Computed values

Within HSE06, cubic trisilicon tetranitride ((111) in-plane biaxial strain of +2%) is found to have a lowest optical phonon at the zone centre (negative if imaginary) of 309.4 cm⁻¹. Within MACE-MPA-0 (machine-learned potential), FeAsF6 in R-3 (remark: not the ground state; doubtful: it relaxed to a cell whose proportions differ from the given one's by over 8%) is found to have a lowest optical phonon at the zone centre (negative if imaginary) of 42.96 cm⁻¹. Pb2Ge3 in C2/m, #12 was studied in r2SCAN, where its lowest optical phonon at the zone centre (negative if imaginary) equals 31.00 cm⁻¹. Within LDA, TeS2 (tellurium disulfide) in R-3m, #166 ((0001) in-plane biaxial strain of -2%) is found to have a lowest optical phonon at the zone centre (negative if imaginary) of 127.9 cm⁻¹. InGa2AlAs4 in Amm2, #38 (under uniaxial strain of -2% in the [100] direction) was studied in HSE06, where its lowest optical phonon at the zone centre (negative if imaginary) equals 50.35 cm⁻¹. ordered In0.375Ga0.625P in P3m1, #156 was studied in PBEsol, where its lowest optical phonon at the zone centre (negative if imaginary) equals 31.62 cm⁻¹. Within PBEsol, Sr3BeN2O in P4/mmm is found to have a lowest optical phonon at the zone centre (negative if imaginary) of 80.46 cm⁻¹. CaSiTeO6 in P312 was studied in optPBE-vdW, where its lowest optical phonon at the zone centre (negative if imaginary) equals 191.7 cm⁻¹. Within r2SCAN, SrCuAsF in P4/nmm (+2.25% shear strain between [100] and [001]) is found to have a lowest optical phonon at the zone centre (negative if imaginary) of 63.68 cm⁻¹. CsK2RhCl6 in R-3, #148 (P = 6 GPa) was studied in SevenNet-0 (machine-learned potential), where its lowest optical phonon at the zone centre (negative if imaginary) equals 30.82 cm⁻¹. rhombohedral bismuth triselenide (ε = -4.5% along [0001], all other strain components zero) was studied in LDA, where its lowest optical phonon at the zone centre (negative if imaginary) equals 52.35 cm⁻¹. Sc4NO3 in Pm-3m was studied in PBEsol, where its lowest optical phonon at the zone centre (negative if imaginary) equals 223.8 cm⁻¹, its electron-phonon coupling constant λ equals 0.510 and its electrons' mean free path at 300 K equals 6.264 nm.